According to r²SCAN, the Σ33 (441)[11̄0] symmetric tilt grain boundary in CsCl-type RuAl has a largest interstitial void radius, measured to the nearest nucleus of 2.17 Å.

At the r²SCAN level, the (311) TB in β-Ga₂O₃ (remark: a lower structure may exist) shows a largest interstitial void radius, measured to the nearest nucleus of 2.03 Å.

According to r²SCAN, the asymmetric tilt GB with tilt axis [110], misorientation angle 78.6° and boundary planes (0 0 1) and (7̄ 7 2) in CsCl-type NiAl has a largest interstitial void radius (void center to nearest nucleus) of 2.13 Å.

According to r²SCAN, the Σ3 (112)[1-10] symmetric tilt grain boundary in bcc Mo has a largest interstitial void radius, measured to the nearest nucleus of 1.95 Å.

According to r²SCAN, the asymmetric 38.2° tilt grain boundary about [111], (0 1 -1)/(-5 8 -3) in fcc Ir has a largest interstitial void radius (void center to nearest nucleus) of 2.21 Å.

According to r²SCAN, the (213̄2) twin in hcp Zr (remark: r2SCAN puts another bulk phase lower) has a largest interstitial void radius, measured to the nearest nucleus of 2.27 Å.

According to r²SCAN, the asymmetric 21.8° grain boundary (1 -5 3)/(1 -17 5) (Σ21) in CsCl-type RhAl has a largest interstitial void radius (void center to nearest nucleus) of 2.15 Å.

At the r²SCAN level, the intrinsic stacking fault on (1 1 1) with displacement vector 1/6[1 1 -2] in fcc Rh shows a largest interstitial void radius (void center to nearest nucleus) of 1.91 Å.

According to r²SCAN, the (22-41) twin boundary in WC-type TaN has a largest interstitial void radius, measured to the nearest nucleus of 2.12 Å.

At the r²SCAN level, the Σ25 [001](430) symmetrical tilt grain boundary in face-centered cubic silver (remark: may depend on the cell's size) shows a largest interstitial void radius, measured to the nearest nucleus of 2.25 Å.

According to r²SCAN, the Σ83 [11̄0]/(119) STGB of an fcc aluminum bicrystal has a largest interstitial void radius, measured to the nearest nucleus of 2.03 Å.

According to r²SCAN, the Σ7 (321) twin boundary in B20 CoSi (remark: r2SCAN probably overstates its magnetism) has a largest interstitial void radius, measured to the nearest nucleus of 1.92 Å.